Computed values

TlSe-type InGaTe2 [I4/mcm], +1% biaxial strain in the (110) plane by PBEsol (remark: without LO-TO splitting) => top zone-centre optical mode 216 cm-1